Formula, Symmetry, System, Theory, Remark, Result
the reaction N2H4* + I* → NH2NH* + HI* on Hf/N-terminated HfN(100), -, -, harmonic transition-state theory on rev-vdW-DF2, "this method missed its lab check on barriers; freeing the products takes more than this barrier; a lower minimum lies just before the saddle; probably too high; no saddle, and the path may rise further; a reactant or product has no intact minimum", "log10 of the forward rate constant in s⁻¹ at 200 °C, per site at unit coverages -1.7; log10 of the forward rate constant in s⁻¹ at 300 °C, per site at unit coverages 1.1; log10 of the forward rate constant in s⁻¹ at 400 °C, per site at unit coverages 3.0"
the product complex of the gas-phase protolysis WH2Cl4 + H2 → WH3Cl3 + HCl, -, singlet, PW6B95-D3(BJ)//ωB97X-D3(BJ) (ωB97X-V for some structures), not checked against measurements, ΔH(298 K) relative to separated reactants 29.4 kJ mol⁻¹
NbAl₃, #139, "Al-site Os, energetically preferred site among the inequivalent ones", RPBE on r2SCAN geometries, not checked against measurements, "Os impurity formation energy, referenced to bulk Os and bulk Al 1.47 eV"
β-Ga2O3, C2/m, "Fe on Ga's site next to Zn on Ga's site, charge +2, spin 3, on the Ga site with 4 O at a mean 1.84 Å and the Ga site with 6 O at a mean 2.00 Å, about C1 symmetry, nucleus: O with 2 Ga at 1.82 to 1.96 Å and 1 Fe at 1.98 Å, 1.98 Å from the atom with the most spin", HSE06, the ground state is unsure, isotropic part of the ¹⁷O hyperfine tensor -13.8 MHz; electron–nuclear dipolar coupling constant T for ¹⁷O (A∥ = A_iso + 2T) -2.48 MHz; ¹⁷O quadrupole coupling constant 4.90 MHz; asymmetry parameter η 0.60; spin density integrated over the atom's Voronoi cell 0.165 electrons; site-projected net spin of s character (PAW sphere) 0.010 electrons
the transition state for diffusion of N into the stepped Ru(10-15) surface, -, "1.0 N atoms/nm², between its most stable site on the surface and that up to 2.15 Å deep", rev-vdW-DF2, -, "frequency ν of the softer of the two N vibrations perpendicular to the diffusion path, host held fixed 524 cm-1; larger of the two nitrogen normal-mode frequencies transverse to the reaction path with the host immobilized 767 cm-1"
(0001) surface of β-Si₃N₄ bearing 6.0 NH₂ and 6.0 NH per square nanometer, -, "band of the symmetric C-H stretch of CH3 bonded to C (6 modes per cell) at the reacting site after the step N-H* + Mo(NtBu)2(NMe2)2 → N-Mo(NtBu)2(NMe2)* + HNMe2, cell area 1.5 nm²", r2SCAN+rVV10, the product may have lower forms, ⟨d⟩ of the stretching bonds 1.094 angstrom; longitudinal interatomic force constant (Cartesian IFC) of the bond 29.7 eV/Å²
V₂N, #162, "one B atom captured by the V monovacancy, B uptake from B₂H₆ with H₂ evolution, at a site bordered by 1 N, counting the cost of creating the vacancy by moving one V to its elemental phase", PBEsol on rescaled r2SCAN geometries, not checked against measurements, energy of solution ΔE_sol (ZPE not included) 3.23 eV; ΔE_sol (with r2SCAN ZPE correction) 2.90 eV
H-covered Si(001)-2×1, -, "band of the Si-B stretch of BH2 bonded to two Si (mixed with the wag of BH2 bonded to two Si; the higher in wavenumber of 2 such; one mode per cell) at the reacting site after the step BH3(g) + H* → BH2* + H2(g) (at a surface Si atom), 2.4 nm² cell", rev-vdW-DF2, "other bonds also changed, which the equation doesn't show; the product may have lower forms", harmonic frequency ω 655 cm-1
Mo((CH₃)₃CN)2(N(CH₃)₂)2* → Mo((CH₃)₃CN)2(N(CH₃)₂)* + N(CH₃)₂* on Mo(110) with 4.6 CO/nm² preadsorbed, -, surface cell area 1.75 nm², optB88-vdW//rev-vdW-DF2, the same calculation in rev-vdW-DF2 missed its lab check on clean surfaces' barriers; any barrier to entering the layer is left out, transition-state energy relative to the gas-phase reactant -4.35 eV
"aqueous cleavage of the Ge-Ge bond of Ge(OH)2-Ge on an edge of a ten-atom cage cut from germanium and capped with H, as on a (100) face (a cluster model of germanium) by water", -, "direct reaction in pure water with 3 more waters included explicitly, no intermediate adduct", ωB97M-V/SMD//B3LYP-D4, "this method missed its lab check; no saddle was found, so a constrained structure stands in for it", electronic energy of the first transition state relative to the separated reactants (Ge-O forms and Ge-Ge breaks) 84.7 kJ/mol
(0001)-oriented hexagonal La₂O₃ with a hydroxylated surface carrying 10.0 OH sites per nm², -, "surface O atom (bonded to 2 H and La; donating an H bond to O; 0.1 Å above the adsorbate-free surface's top heavy atom) beside intact adsorbed acetylacetone (enol), surface concentration Γ = 0.83 nm⁻²", PBEsol ΔSCF on r2SCAN+rVV10 geometries, "its lab check passed, but had no case like this; one of several forms of this termination; the surface is metastable, as it has a lower form; at best metastable, as a reacted form is lower; a bond of the surface opens; a little less sure, as it converged slowly", binding energy Eb of the oxygen 1s level with respect to the vacuum level of the surface without adsorbates (calibrated to one measured line) 536.82 eV
gas-phase formation of WHF₅ and GeH₃F from WF₆ and GeH₄ via ligand exchange, -, -, CCSD(T)//ωB97X-D3(BJ), not checked against measurements, 298 K reaction enthalpy 116.3 kJ mol⁻¹
amorphous Ga-Zn oxide (Ga:Zn = 1:2), -, "Zn atom (bonded to 5 O; to 4 O without the defect; 3.91 Å from the defect) at interstitial H (charge -1; as H on metal; nearest metals Ga at 1.5 Å, Ga at 2.6 Å, Zn at 2.9 Å, Zn at 3.0 Å and Ga at 3.1 Å)", HSE06 on r2SCAN geometries, such values missed their lab check; a learned potential made the glass; usually not the lowest form at this charge; includes a lasting rearrangement of the glass, ⁶⁷Zn NMR quadrupolar coupling parameter C_Q 12.0 MHz
wurtzite GaN, #186, "Ga-site Mn complexed with N-site F, charge -1, spin 5/2, about C1 symmetry, nucleus: Mn with 3 N at 2.04 to 2.09 Å and 1 F at 2.09 Å, part of the defect and with the most spin", HSE06, not checked against measurements, CQ(⁵⁵Mn) 64.3 MHz; asymmetry parameter η 0.25
Si–Si scission by aqueous N(CH₃)₄⁺/OH⁻ in SiHF₂-SiH₃ (Si cluster model), -, "associative mechanism, 3 additional explicit waters, preformed etchant complex at 1 mol/L", PBE0-D3(BJ)/SMD//B3LYP-D4, this method missed its lab check, "relative Gibbs energy of the intermediate adduct (25 °C, separated reactants taken as zero) -57.5 kJ mol⁻¹; free-energy change at 25 °C on going from the separated reactants to the second transition state (in which Si–Si breaks and H is transferred) -5.0 kJ mol⁻¹; relative Gibbs energy of the post-reaction complex (25 °C, separated reactants as zero) -151.6 kJ mol⁻¹"
"hydroxylated monoclinic ZrO₂(-111) with 2.3 terminal OH, 2.3 bridging OH and 2.3 H₂O per nm²", -, "reaction O-H* + ZrCp(NMe2)3 → O-Zr(C5H5)(NMe2)2* + HNMe2 (first ligand exchange), 1.33 nm² surface cell", ωB97M-V//r2SCAN+rVV10, not checked against measurements, "reactant adsorption energy (negative if bound) -1.15 eV; reaction energy ΔE, separated reactants → separated products -1.78 eV; overall reaction energy at the best site found, separated reactants to separated products -1.86 eV; ΔE_rxn from the separated reactants to the adsorbed products, prior to desorption -1.49 eV"